Computed values

* Y3Ru2Sn [#123]: PBEsol electronic DOS in a window of about ±0.2 eV centered on the Fermi energy 0.445 states/eV per atom, Hill shear modulus 35.96 GPa, isotropic Young's modulus in the Voigt–Reuss–Hill (VRH) scheme 96.05 GPa, single-crystal elastic constant C11 167.3 GPa, single-crystal elastic constant C12 64.36 GPa, single-crystal elastic constant C13 81.36 GPa
* In5AlP5Sb [P3m1], +1% uniaxial strain along [1-100]: PET-OMat-S (machine-learned potential) energy difference ΔE with respect to the unstrained lattice 0.619 meV atom⁻¹, σ_uniaxial (tensile > 0) 0.727 GPa
* TiNi4Al5 [#123], (001) in-plane biaxial strain of +2%: TPSS mean atomic volume 12.9 Å³/atom
* Cu3VO4 (copper(I) vanadate) [#164]: r²SCAN+D3(BJ) volumetric mass density 5.293 g cm⁻³, mean NN distance 1.797 Å, length of lattice vector a 6.519 Å, lattice constant c 5.210 Å, mean bond length between the V site and its 4 nearest neighbours 1.735 Å